{"formula": "InAgAuPt", "sg": "P42/mmc", "xc": "GGA-PBEsol", "remark": "without LO-TO splitting", "top optical phonon [cm⁻¹]": 169}